Calculated properties

In₂O₃ (C2/m) by LDA => calculated band-gap energy 0.85 eV; vs experimental value: In2O3 (Ia-3): band gap 2.8 eV (indirect)
Rb₂Cd₂SnTe₄ (C2/m), constrained to the Cs₂Cd₂SnTe₄ lattice by LDA => calculated smallest direct gap 1.203 eV
BaCaGa4O8 (Imm2), at 10 GPa by HSE06 => calculated smallest direct gap 5.164 eV
TaPdGe (P63mc) by PBEsol => bulk modulus K 185 GPa
CoCrF₆ (R-3) by PBEsol (remark: not the ground state) => polycrystalline transverse sound velocity 3.023 km s⁻¹, elastic-constant Debye temperature TD 428.9 K
CaAl₂Ga₂O₇ (P-1) by r2SCAN => static εr 8.9
CsIBr2 (R-3m) by AFQMC => cohesive energy (E_coh) 2.358 eV atom⁻¹
NaGeSb (P6₃mc), (0001) in-plane biaxial strain of +1% by r²SCAN+SOC (remark: doubtful: the gap is so narrow that the bands may be crossed or inverted) => calculated band-gap energy 0.08 eV